Computed values

- bare Cu(111) surface, C atom (bonded to 3 H and N; one of 2 alike) of intact adsorbed AlH3(NEtMe2), adsorbed at an areal density of 1.14/nm²: r2SCAN on r2SCAN+rVV10 geometries (remark: at best metastable, as a reacted form is lower; the hole is probably overscreened in this small cell; a charge-transfer final state, so the main line may lie higher) Bader charge on C in the core-hole state, including the charge of the hole -0.84 e, core-hole-induced increase in the adsorbate's Bader electron count (overestimates CT) 0.66